Simulation summary

We ran r²SCAN on Al on Hf's site in a stack of monoclinic HfO2(010) between W(110) electrodes (10.5 Å from the electrode's outer plane at interface 1, in the monoclinic HfO2, at a site bonded to 7 O, 9.4×10¹³ per cm²) (remark: one site in one model) and found that its stable charge state for EF at the electrode Fermi level is -1 e, its electrons donated by the defect to the electrode (Bader) is -0.24, its atoms-in-molecules (AIM) net charge on the aluminum atom is 2.60 e and its nearest-neighbour distance of the Al atom (Al–O) is 1.85 Å. When N on O's site in a stack of amorphous ZrO2 between TiN(001) electrodes with 5.2 more O per nm² (9.7 Å from the electrode's outer plane at interface 2, in the amorphous ZrO2, at a site bonded to 4 Zr, 8.6×10¹³ per cm²) is calculated with LAK (remark: one site in one model; the defect moves or rebonds away from this site), the stable charge state for EF at the electrode Fermi level is -1 e, the electrons donated by the defect to the electrode (Bader) is -0.34 and the atoms-in-molecules (AIM) net charge on the nitrogen atom is -1.73 e.